DFT results

Q: What does Boltzmann equation in r²SCAN give for beryllium selenide (BeSe) (space group P6₃mc, no. 186)?
A: The off-diagonal share of the lattice thermal conductivity at room temperature from r2SCAN Boltzmann transport is 0.14 %, the ratio of largest to smallest principal lattice thermal conductivity at room temperature from the phonon Boltzmann equation at the r²SCAN level is 1.26, the smallest principal value of the lattice thermal conductivity tensor at room temperature from the Boltzmann transport equation with r²SCAN is 63.67 W m-1 K-1, the mean relative phonon linewidth at room temperature (BTE, r2SCAN) is 0.20 % and the average lattice thermal conductivity at room temperature (r2SCAN) is 74.5 W m-1 K-1.

Q: What does Boltzmann equation in r²SCAN give for HgCd₃GeTe₆ (space group P4̄2₁m, no. 113)?
A: The off-diagonal share of the lattice thermal conductivity at room temperature from r2SCAN Boltzmann transport is 8.66 %, the ratio of largest to smallest principal lattice thermal conductivity at room temperature from the phonon Boltzmann equation at the r²SCAN level is 1.15, the smallest principal value of the lattice thermal conductivity tensor at room temperature from the Boltzmann transport equation with r²SCAN is 1.06 W m-1 K-1, the mean relative phonon linewidth at room temperature (BTE, r2SCAN) is 2.90 % and the average lattice thermal conductivity at room temperature (r2SCAN) is 1.17 W m-1 K-1.